Within WC, the (10-11) face of rhombohedral aluminum (space group R-3m) (5.8 Å film) is found to have a density of states within about 0.2 eV of the Fermi level of 0.274 states/eV per atom.
Within DFT-PBEsol, the (001) surface of B11 ZrAg (space group P4/nmm) (6.5 Å film) is found to have a density of states within about 0.2 eV of the Fermi level of 2.056 states/eV per atom.
The (010) face of orthorhombic ordered W0.6Mo0.4 (space group Fmmm) (6.7 Å film) was studied in vdW-DF2, where its density of states within about 0.2 eV of the Fermi level equals 0.888 states/eV per atom.
The (110) face of bcc tantalum metal (9.3 Å film) was studied in DFT (LDA), where its density of states within about 0.2 eV of the Fermi level equals 1.278 states/eV per atom.
Within DFT (r2SCAN), the (100) face of tetragonal LaPd2Sb2 (space group P4/nmm) (4.6 Å film) is found to have a density of states within about 0.2 eV of the Fermi level of 0.520 states/eV per atom.
Within DFT-PBE, the (110) surface of B2 AuZn (space group Pm-3m) (6.7 Å film) is found to have a density of states within about 0.2 eV of the Fermi level of 0.405 states/eV per atom.
Within DFT-PBEsol, the (11-20) surface of TaNb2N3 (space group P-6m2) (8.8 Å film) is found to have a density of states within about 0.2 eV of the Fermi level of 0.541 states/eV per atom.
A sheet of monoclinic molybdenum ditelluride (1 layer) was studied in rev-vdW-DF2, where its density of states within about 0.2 eV of the Fermi level equals 0.251 states/eV per atom.
The (111) surface of CoCu3 (space group Pm-3m) (8.2 Å film) was studied in DFT-PBE, where its density of states within about 0.2 eV of the Fermi level equals 1.042 states/eV per atom, its spin polarisation near the Fermi level equals -55.94 % and its largest spin moment on one atom equals 1.551 μB.
Within DFT (r2SCAN), the (0001) surface of hcp Au (space group P63/mmc) (7.3 Å film) (remark: doubtful) is found to have a density of states within about 0.2 eV of the Fermi level of 0.291 states/eV per atom.
Within r2SCAN+D3(BJ), a sheet of monoclinic TaSnS3Se (space group Pm) (2 layers) is found to have a density of states within about 0.2 eV of the Fermi level of 0.387 states/eV per atom.
Within DFT (LDA), tetragonal Cu2TlTe2 (space group I4/mmm) is found to have a density of states within about 0.2 eV of the Fermi level of 0.319 states/eV per atom.
Within DFT-PBEsol, RuIr (space group P4/mmm) is found to have a density of states within about 0.2 eV of the Fermi level of 0.928 states/eV per atom and a mean Fermi velocity of 6.692 10⁵ m/s.
Within DFT-PBEsol, θ-CuGa2 is found to have a density of states within about 0.2 eV of the Fermi level of 0.252 states/eV per atom and a mean Fermi velocity of 11.31 10⁵ m/s.
The (110) face of orthorhombic CuAl4 (space group Immm) (9.0 Å film) was studied in rSCAN, where its density of states within about 0.2 eV of the Fermi level equals 0.375 states/eV per atom.
Within DFT (LDA), the (100) surface of PdNi3 (space group Pmmn) (4.1 Å film) is found to have a density of states within about 0.2 eV of the Fermi level of 1.935 states/eV per atom, a spin polarisation near the Fermi level of -79.84 % and a largest spin moment on one atom of 0.728 μB.
Within WC, cubic W3Ag (space group Pm-3m) is found to have a density of states within about 0.2 eV of the Fermi level of 0.555 states/eV per atom and a mean Fermi velocity of 6.337 10⁵ m/s.
Within DFT-PBE, MoReS2Te2 (space group Cm) is found to have a density of states within about 0.2 eV of the Fermi level of 0.434 states/eV per atom.
The (001) face of cubic copper disulfide (space group Pa-3) (5.7 Å film) was studied in DFT-PBEsol, where its density of states within about 0.2 eV of the Fermi level equals 0.836 states/eV per atom.
Within vdW-DF2, the (100) face of orthorhombic BaSrCuO3 (space group Pmmn) (7.4 Å film) is found to have a density of states within about 0.2 eV of the Fermi level of 0.156 states/eV per atom and a largest spin moment on one atom of 0.000 μB.
Within DFT (LDA), the (010) surface of Zr2NbCN2 (space group Imm2) (4.5 Å film) is found to have a density of states within about 0.2 eV of the Fermi level of 0.433 states/eV per atom.
The (010) face of orthorhombic AuCuSn8 (space group C222) (5.9 Å film) was studied in RPBE (remark: doubtful), where its density of states within about 0.2 eV of the Fermi level equals 0.443 states/eV per atom.
Within DFT-PBEsol, rhombohedral ordered Ga0.5Al0.5 (space group R-3m) is found to have a density of states within about 0.2 eV of the Fermi level of 0.392 states/eV per atom and a mean Fermi velocity of 14.23 10⁵ m/s.
Within revPBE+D3(BJ), the (001) face of fcc cadmium metal (11.3 Å film) (remark: doubtful) is found to have a density of states within about 0.2 eV of the Fermi level of 0.431 states/eV per atom.